Simulation summary

Br2O2SmY in No. 74; SevenNet-0 (machine-learned potential) (remark: doubtful: it relaxed to a cell whose proportions differ from the given one's by over 8%); atomic volume: 23.8 Å³ per atom
Rh2CuAl4 in P4/mmm; GGA-PBEsol; resistivity ρ at 300 K: 13.6 μΩ-cm
PdRhSc2 in No. 225; LDA; density of states N(E) averaged over approximately EF ± 0.2 eV: 0.554 states/eV per atom; average electron speed at the Fermi level: 5.937 10⁵ m/s
WCrSi2C4 in P3m1; GGA-PBEsol; bulk modulus B0: 217 GPa
Ti3S4Te2 in P-3m1; LDA; E_f: -1.22 eV per atom
FPdSe2 in No. 20; GGA-PBEsol; E_f: -0.58 eV per atom
CaO6V2 in No. 12, uniaxial strain ∥ [001]: -0.5%; vdW-DF2; calculated Eg: 2.49 eV
AlIn2N4Sc in No. 65, uniaxial strain ∥ [001]: -2%; GGA-PBEsol; E_strain: 4.846 meV/atom; uniaxial stress σ (positive in tension): -6.941 GPa
CaSnZn in No. 194; HSEsol; density of states N(E) averaged over approximately EF ± 0.2 eV: 0.095 states/eV per atom
AgSiZn5 in No. 123; HISS; atomic volume: 16.0 Å³ per atom
Al4AsP3 in No. 156; SevenNet-l3i5+D3(BJ) (machine-learned potential); lowest q = 0 optical phonon frequency ν_opt (minus sign if imaginary): 67.69 1/cm
TaTi3Au2 in Amm2; GGA-PBEsol; lowest q = 0 optical phonon frequency ν_opt (minus sign if imaginary): 63.78 1/cm
AgInSn in P63mc; AM05; E_f: 0.03 eV per atom
Rh3Sc2Ti in No. 65; MACE-MPA-0 (machine-learned potential) (remark: without LO-TO splitting); highest Γ-point phonon frequency: 231 1/cm
ScCu4Zn in F-43m; PBEsol+SOC; calculated Eg: 0.00 eV
GaNb5 in No. 10, uniaxial strain ∥ [100]: -1.5%; HSE; atomic volume: 17.3 Å³ per atom
NbS in No. 187; GGA-PBEsol; density of states N(E) averaged over approximately EF ± 0.2 eV: 0.602 states/eV per atom; average electron speed at the Fermi level: 5.805 10⁵ m/s
CuIn2SnBi in P3m1; HSE; E_f: 0.09 eV per atom
CSn7 in No. 215, sheared by +1.5% between the [001] and [110] axes; HSEsol; calculated Eg: 0.00 eV
MgAg2SnSe4 in I-42m; r²SCAN; lattice parameter along the a axis: 5.940 angstrom; lattice constant c: 12.43 angstrom; ρ: 5.107 g/cm^3; mean nearest-neighbour distance: 2.587 angstrom
In2MgSSeTe2 in No. 1; AM05 (remark: doubtful); direction-averaged hole mass mh (harmonic mean): 0.276 mₑ
ClMg2N in No. 166; optB88-vdW (remark: doubtful: it includes the strain energy of another functional's geometry); E_f: -1.43 eV per atom
RuTa2W in No. 225; r²SCAN (remark: doubtful: two programs disagree under PBEsol); λ: 0.117
BaO4PbSn in No. 63; HSE; E_f: -1.79 eV per atom